First-principles data

At the r2SCAN meta-GGA level, RbNbTeO6 in Imma shows an energy above the convex hull of 0.0 meV atom⁻¹, an atomisation energy per atom of 5.00 eV per atom, a mass density of 4.89 g/cc and a DFT+SOC formation energy of -2.052 eV per atom.